A boron–boron defect pair (BSi–BSi) in quartz (SiO2) (P3_221) (charge -1, spin 1/2, about C1 symmetry, nucleus: O with 1 B at 1.43 Å and 1 Si at 1.59 Å, 2.39 Å from the atom with the most spin) was studied in PBEsol on HSE06 geometries, where its isotropic ¹⁷O hyperfine coupling a equals -1.61 MHz, its axial ¹⁷O hyperfine coupling b (A∥ = a + 2b) equals -15.9 MHz, its quadrupole coupling eQVzz/h of ¹⁷O equals -5.77 MHz and its net spin on the atom (in its Voronoi cell) equals 0.095 electrons.
the Rh(acetylacetonate)3 adsorbate on the Rh(111) slab (acac: acetylacetonate) was studied in rev-vdW-DF2, where its shortest bond from adsorbate C to surface Rh equals 2.15 Å, its shortest bond from adsorbate O to surface Rh equals 2.03 Å, its longest C-C bond length within the adsorbate equals 1.52 Å, its longest Rh-O bond length within the adsorbate equals 2.08 Å and its longest C-O bond length within the adsorbate equals 1.41 Å.